PBEsol predicts that beta-SnS has a longest center-to-vertex distance in the Sn coordination polyhedron of 2.866 Å.

PBEsol gives GeSiCSn [Pmm2] (20 GPa) a longest center-to-vertex distance in the Sn coordination polyhedron of 2.143 Å and a volumetric strain of -14.86 %.

PBEsol predicts that SnHfO4 [Cmmm] ((001)-plane biaxial strain: +2%) has a longest center-to-vertex distance in the Sn coordination polyhedron of 2.116 Å and a strain perpendicular to the (001) plane of -1.200 %.

PBE gives Cd2Sn2Se3Te [Pmmm] ((001)-plane biaxial strain: +2.25%) a longest center-to-vertex distance in the Sn coordination polyhedron of 3.105 Å and a strain perpendicular to the (001) plane of -2.014 %.

r²SCAN predicts that GeSi2C2Sn [Imm2] ((010)-plane biaxial strain: +1.5%) has a longest center-to-vertex distance in the Sn coordination polyhedron of 2.393 Å and a strain perpendicular to the (010) plane of -1.276 %.

PBEsol gives SnBaO3 [Imma] (+0.8% strain applied along the [001] axis) a longest center-to-vertex distance in the Sn coordination polyhedron of 2.074 Å.

PBEsol gives SnSi4C5 [Imm2] ((001)-plane biaxial strain: -1%) a longest center-to-vertex distance in the Sn coordination polyhedron of 2.141 Å and a strain perpendicular to the (001) plane of 0.746 %.

PBE gives Cu4In3Sn [Pmm2] (+1% uniaxial strain along [100]) a longest center-to-vertex distance in the Sn coordination polyhedron of 2.829 Å and a mean ε_trans of -0.294 %.

PBEsol predicts that SnGeSi4 [Imm2] ((001)-plane biaxial strain: -0.75%) has a longest center-to-vertex distance in the Sn coordination polyhedron of 2.544 Å and a strain perpendicular to the (001) plane of 0.616 %.

PBE predicts that SnIr2Mn2Si [Pmn21] ((001)-plane biaxial strain: -1%) has a longest center-to-vertex distance in the Sn coordination polyhedron of 2.895 Å and a strain perpendicular to the (001) plane of 1.026 %.

rev-vdW-DF2 predicts that SnGeSe2 [Pmc21] has a longest center-to-vertex distance in the Sn coordination polyhedron of 2.840 Å.

PBE predicts that SnPbO3 [Amm2] (-3% strain applied along the [001] axis) has a longest center-to-vertex distance in the Sn coordination polyhedron of 2.106 Å and a mean ε_trans of 0.738 %.

rev-vdW-DF2 gives ZnSn7O8 [Cm] (+2% strain applied along the [100] axis) a longest center-to-vertex distance in the Sn coordination polyhedron of 2.392 Å and a mean ε_trans of -0.466 %.

r²SCAN gives SnZnO2 [Pm] (8 GPa) a longest center-to-vertex distance in the Sn coordination polyhedron of 2.240 Å and a volumetric strain of -11.80 %.